compound & symmetry & system & method & remark & conduction-band effective mass [mₑ] \\
\hline
NaICl$_{2}$ & P6$_{3}$/mmc & - & GGA-PBEsol & - & 0.56 \\
Bi2SSeTe & No. 6 & - & r2SCAN+D3(BJ) & - & 0.16 \\
K$_{4}$InBr$_{5}$ & I4/m & - & MS-B86bl & - & 0.53 \\
As2Se3 & P-3m1 & sheet, 1 layer & HISS & - & 0.11 \\
CdAl$_{4}$Sb$_{3}$AsSe & Pm & - & r²SCAN & - & 0.15 \\
Sc4N2Se3 & C2/m & - & r²SCAN & - & 0.78 \\
Sn2TeS6 & P-31m & - & r2SCAN+D3(BJ) & - & 0.58 \\
CuCd$_{2}$InS$_{4}$ & I-42m & - & GGA-PBEsol & doubtful: the gap is so narrow that the bands may be inverted & 0.05 \\
Ga$_{2}$TeSe & P6$_{3}$mc & ultrathin sheet, 2-layer & HLE16 & - & 0.22 \\
MgHg$_{2}$S$_{3}$ & Imm2 & - & r2SCAN-L & - & 0.12 \\
HfS$_{2}$ (hafnium(IV) sulfide) & R-3m & ultrathin sheet, 2-layer & LDA & - & 0.37 \\
NaLi$_{3}$Ti$_{4}$Ir$_{4}$Sn$_{4}$ & P-43m & - & GGA-PBEsol & - & 0.82 \\